Computed values

Q: What does DFT (r2SCAN) give for tetragonal Al4 Au1 Y2 Zn3 (P-4m2)?
A: The mean Bader basin volume (Y) is 16.8 Å³, the mean Bader basin volume (Au) is 30.0 Å³, the mean Bader basin volume (Zn) is 23.9 Å³ and the mean Bader basin volume (Al) is 12.5 Å³.

Task: estimate the DFT (r2SCAN) result for Sc3Pt2AuIn3 (P-62m).
Answer: mean Bader basin volume (Sc) 11.4 Å³, mean Bader basin volume (Pt) 27.7 Å³, mean Bader basin volume (Au) 24.7 Å³ and mean Bader basin volume (In) 20.7 Å³

Task: estimate the r2SCAN+U+rVV10 result for orthorhombic (NH4)2CrCl5·H2O (Pnma).
Answer: mean Bader basin volume (N) 14.6 Å³, mean Bader basin volume (H) 2.6 Å³, mean Bader basin volume (Cr) 8.9 Å³, mean Bader basin volume (O) 16.2 Å³ and mean Bader basin volume (Cl) 29.1 Å³

Task: estimate the DFT (r2SCAN) result for tetragonal F10 K4 O1 Ru2 (I4/mmm).
Answer: mean Bader basin volume (K) 19.2 Å³, mean Bader basin volume (Ru) 10.3 Å³, mean Bader basin volume (O) 11.2 Å³ and mean Bader basin volume (F) 15.6 Å³

Q: What does DFT (r2SCAN) give for orthorhombic S5 Sc4 Y1 (Immm)?
A: The mean Bader basin volume (Y) is 14.4 Å³, the mean Bader basin volume (Sc) is 11.0 Å³ and the mean Bader basin volume (S) is 25.1 Å³.

Task: estimate the r2SCAN+rVV10 result for Mo2SeS3 (P-6m2).
Answer: mean Bader basin volume (Mo) 12.7 Å³, mean Bader basin volume (Se) 22.9 Å³ and mean Bader basin volume (S) 21.2 Å³

Q: What does DFT (r2SCAN) give for Ni12Ga3Sn (P4/mmm)?
A: The mean Bader basin volume (Ni) is 11.3 Å³, the mean Bader basin volume (Ga) is 11.0 Å³ and the mean Bader basin volume (Sn) is 14.4 Å³.

Task: estimate the DFT (r2SCAN) result for Pd4Te (P-421c).
Answer: mean Bader basin volume (Pd) 17.1 Å³ and mean Bader basin volume (Te) 17.4 Å³